crystal & symmetry & case & functional & remark & result \\
\hline
Sb$_{4}$SeTe$_{5}$ & Cm, no. 8 & (010)-oriented surface, film 8.5 angstroms in thickness & GGA-PBEsol & - & average nearest-neighbor distance 2.754 angstrom; film thickness measured between the outermost atomic centers 8.481 angstrom; smallest interatomic separation 2.570 angstrom \\
In & - & (001) slab, thickness ~13 Å, Ti replacing the outermost In atoms & GGA-PBE & - & average nearest-neighbor distance 2.900 angstrom; vertical height h between the lowest and highest atoms 9.627 angstrom; distance from a substituted site to the nearest host atom in the film 2.799 angstrom \\
RhCuAl$_{2}$ & C2/m, no. 12 & (010)-oriented surface, film 8.6 angstroms in thickness & GGA-PBEsol & - & average nearest-neighbor distance 2.503 angstrom; film thickness measured between the outermost atomic centers 7.136 angstrom; smallest interatomic separation 2.429 angstrom \\
Mg$_{4}$CdO$_{5}$ & Immm, no. 71 & (010)-oriented surface, film 4.4 angstroms in thickness & GGA-PBE & - & average nearest-neighbor distance 2.144 angstrom; film thickness measured between the outermost atomic centers 2.748 angstrom; smallest interatomic separation 2.103 angstrom \\
VTaC$_{2}$ & R$\bar{3}$m, no. 166 & (10$\bar{1}$0)-oriented surface, film 4.4 angstroms in thickness & GGA-PBE & - & average nearest-neighbor distance 1.988 angstrom; film thickness measured between the outermost atomic centers 3.453 angstrom; smallest interatomic separation 1.881 angstrom \\
In$_{4}$AlP$_{3}$As$_{2}$ & R3m, no. 160 & (11$\bar{2}$0)-oriented surface, film 8.2 angstroms in thickness & DFT-LDA & - & average nearest-neighbor distance 2.477 angstrom; film thickness measured between the outermost atomic centers 7.044 angstrom; smallest interatomic separation 2.341 angstrom \\
InGaNAs & R3m, no. 160 & (11$\bar{2}$0)-oriented surface, film 3.7 angstroms in thickness & GGA-PBE & - & average nearest-neighbor distance 2.111 angstrom; film thickness measured between the outermost atomic centers 3.011 angstrom; smallest interatomic separation 1.881 angstrom \\
Pt$_{2}$Ga$_{3}$ & P$\bar{3}$m1, no. 164 & (0001)-oriented surface, film 20.9 angstroms in thickness & GGA-PBEsol & - & average nearest-neighbor distance 2.549 angstrom; film thickness measured between the outermost atomic centers 19.30 angstrom; smallest interatomic separation 2.494 angstrom \\
TeSe$_{5}$ & C2, no. 5 & (100)-oriented surface, film 10.5 angstroms in thickness & GGA-PBEsol & - & average nearest-neighbor distance 2.470 angstrom; film thickness measured between the outermost atomic centers 9.476 angstrom; smallest interatomic separation 2.366 angstrom \\
TaWN$_{2}$ & P3m1, no. 156 & (11$\bar{2}$0)-oriented surface, film 7.6 angstroms in thickness & GGA-PBEsol & doubtful: the cells may differ in a second way, such as a distortion that only some of them made, so their differences needn't come from the stated change & average nearest-neighbor distance 1.992 angstrom; smallest interatomic separation 1.928 angstrom \\
CdHgSTe & R3m, no. 160 & (11$\bar{2}$0)-oriented surface, film 8.7 angstroms in thickness & GGA-PBEsol & - & average nearest-neighbor distance 2.557 angstrom; film thickness measured between the outermost atomic centers 7.498 angstrom; smallest interatomic separation 2.475 angstrom \\
WN & P6$_{3}$mc, no. 186 & (10$\bar{1}$0)-oriented surface, film 5.0 angstroms in thickness & GGA-PBEsol & - & average nearest-neighbor distance 1.912 angstrom; film thickness measured between the outermost atomic centers 3.463 angstrom; smallest interatomic separation 1.912 angstrom \\
Pt$_{3}$Te$_{2}$ & I4/mmm, no. 139 & two-dimensional crystal, layer count 2 & PBE+D3(BJ) & - & average nearest-neighbor distance 2.645 angstrom; vertical height h between the lowest and highest atoms 13.40 angstrom; mean spacing of neighbouring layers 8.225 angstrom \\
Janus SnSSe & P3m1, no. 156 & two-dimensional crystal, number of layers: 1 & PBE+D3(BJ) & - & average nearest-neighbor distance 2.638 angstrom; vertical height h between the lowest and highest atoms 3.082 angstrom; unit-cell parameter a 3.739 angstrom \\
ZrSeTe & P3m1, no. 156 & two-dimensional crystal, layer count 3 & PBE+D3(BJ) & - & average nearest-neighbor distance 2.752 angstrom; vertical height h between the lowest and highest atoms 16.14 angstrom; mean spacing of neighbouring layers 6.355 angstrom \\
M'-YTaO4 & P2/c & (010) surface, 16.3 Å film & GGA-PBEsol & - & average nearest-neighbor distance 1.964 angstrom; film thickness measured between the outermost atomic centers 15.40 angstrom; smallest interatomic separation 1.844 angstrom \\
Au & - & (110)-oriented surface, film 11.4 angstroms in thickness & DFT-LDA & - & average nearest-neighbor distance 2.789 angstrom; film thickness measured between the outermost atomic centers 9.794 angstrom; smallest interatomic separation 2.768 angstrom \\
NiFe & P$\bar{6}$m2, no. 187 & (11$\bar{2}$0)-oriented surface, film 7.5 angstroms in thickness & GGA-PBE & - & average nearest-neighbor distance 2.444 angstrom; film thickness measured between the outermost atomic centers 6.184 angstrom; smallest interatomic separation 2.440 angstrom \\
InGa$_{2}$Al$_{2}$As$_{5}$ & Imm2, no. 44 & (010)-oriented surface, film 4.0 angstroms in thickness & DFT-LDA & - & average nearest-neighbor distance 2.402 angstrom; film thickness measured between the outermost atomic centers 2.919 angstrom; smallest interatomic separation 2.376 angstrom \\
Ba$_{2}$Si$_{3}$Ge & Imm2, no. 44 & (010)-oriented surface, film 4.7 angstroms in thickness & GGA-PBEsol & - & average nearest-neighbor distance 2.655 angstrom; film thickness measured between the outermost atomic centers 3.517 angstrom; smallest interatomic separation 2.347 angstrom \\
Hf$_{2}$SSe$_{2}$Te & Pm, no. 6 & two-dimensional crystal, layer count 4 & PBE+D3(BJ) & - & average nearest-neighbor distance 2.636 angstrom; vertical height h between the lowest and highest atoms 22.42 angstrom; mean spacing of neighbouring layers 6.309 angstrom \\
RhCo & R$\bar{3}$m, no. 166 & (10$\bar{1}$0)-oriented surface, film 6.1 angstroms in thickness & GGA-PBE & - & average nearest-neighbor distance 2.505 angstrom; film thickness measured between the outermost atomic centers 5.202 angstrom; smallest interatomic separation 2.419 angstrom \\
Hf$_{2}$Ag & I4/mmm, no. 139 & (100)-oriented surface, film 6.4 angstroms in thickness & GGA-PBE & - & average nearest-neighbor distance 2.981 angstrom; film thickness measured between the outermost atomic centers 4.708 angstrom; smallest interatomic separation 2.959 angstrom \\
In3AuSn & Cm & (010) surface, 7.0 Å film & GGA-PBEsol & - & average nearest-neighbor distance 2.917 angstrom; film thickness measured between the outermost atomic centers 5.300 angstrom; smallest interatomic separation 2.815 angstrom \\